First-principles data

OH adlayer on the Al/Ru-terminated RuAl(110) surface, periodic surface cell of 1.01 square nanometres; r2SCAN+rVV10//rev-vdW-DF2 (remark: not checked against measurements; the surface itself rearranges; the slab's lower magnetic state isn't used); E_form per adsorbate (mean, 13.8 nm⁻², reference states H2O(g), H2(g)): -0.81 eV; E_form per adsorbate (mean, 15.8 nm⁻², reference states H2O(g), H2(g)): -0.71 eV
adsorbate layer of CH3C on Ni2Al3(10-11) with Al termination, periodic surface cell of 1.21 square nanometres; RPBE//rev-vdW-DF2 (remark: not checked against measurements); E_form per adsorbate (mean, 0.8 nm⁻², reference states CH4(g), H2(g)): 1.52 eV; E_form per adsorbate (mean, 4.1 nm⁻², reference states CH4(g), H2(g)): 1.71 eV; E_form per adsorbate (mean, 5.0 nm⁻², reference states CH4(g), H2(g)): 2.01 eV; E_form per adsorbate (mean, 5.8 nm⁻², reference states CH4(g), H2(g)): 2.21 eV; E_form per adsorbate (mean, 8.3 nm⁻², reference states CH4(g), H2(g)): 2.75 eV
Al/Cu-terminated η2-CuAl(001) slab (axes b < c < a) with adsorbed NH, periodic surface cell of 1.23 square nanometres; optB88-vdW//rev-vdW-DF2 (remark: not checked against measurements; the surface itself rearranges; may be far too high, as forms that rebuild the surface were set aside); E_form per adsorbate (mean, 10.6 nm⁻², reference states NH3(g), H2(g)): -0.77 eV
Al(CH3)/θ-CuAl2(101) (Al/Cu-terminated), periodic surface cell of 1.41 square nanometres; rev-vdW-DF2 (remark: not checked against measurements); mean formation energy per adsorbate at 0.7 per nm², against Al(s), CH4(g) and H2(g): 0.21 eV; mean formation energy per adsorbate at 4.3 per nm², against Al(s), CH4(g) and H2(g): 0.13 eV; mean formation energy per adsorbate at 5.7 per nm², against Al(s), CH4(g) and H2(g): 0.11 eV; mean formation energy per adsorbate at 7.1 per nm², against Al(s), CH4(g) and H2(g): 0.11 eV; mean formation energy per adsorbate at 8.5 per nm², against Al(s), CH4(g) and H2(g): 0.19 eV; mean formation energy per adsorbate at 9.9 per nm², against Al(s), CH4(g) and H2(g): 0.32 eV
CN adlayer on the Rh(100) surface, periodic surface cell of 1.16 square nanometres; optB88-vdW//rev-vdW-DF2 (remark: lies above a mixture of thinner and denser layers in rev-vdW-DF2); adlayer formation energy per adsorbate at 7.7 nm⁻², from CH4(g), NH3(g) and H2(g): 1.98 eV; adlayer formation energy per adsorbate at 11.2 nm⁻², from CH4(g), NH3(g) and H2(g): 2.64 eV; adlayer formation energy per adsorbate at 12.0 nm⁻², from CH4(g), NH3(g) and H2(g): 2.83 eV